Computed values

Within r2SCAN, HfZr2In [No. 123] is found to have an elastic stiffness coefficient c33 of 153.9 GPa, an elastic stiffness coefficient c44 of 82.48 GPa, a Poisson's ratio νH in the Hill approximation of 0.263, a vL (polycrystal) of 4.499 km/s, a polycrystalline shear wave velocity of 2.551 km/s and an elastic Debye temperature θD of 301.4 K.
In the lab, ZnTe (F-43m) shows a Poisson's ratio of 0.31, a longitudinal speed of sound of 3.8 km/s (298 K) and a Debye temperature of 220 K. Within WC, wurtzite zinc telluride [No. 186] is found to have an elastic stiffness coefficient c33 of 101.7 GPa, an elastic stiffness coefficient c44 of 19.60 GPa, a Poisson's ratio νH in the Hill approximation of 0.297, a vL (polycrystal) of 3.789 km/s, a polycrystalline shear wave velocity of 2.036 km/s and an elastic Debye temperature θD of 223.5 K.